Simulation summary

## Cs2BrI (space group P4/mmm), (110) surface, 9.3 Å film
r²SCAN results
mean nearest-neighbour distance: 3.770 angstrom
film thickness measured between the outermost atomic centers: 6.618 angstrom
min. internuclear distance: 3.678 angstrom

## Co₃Ni₃Sn₄TeS₃ (space group Cm)
r²SCAN results
E_form: -0.2 eV atom⁻¹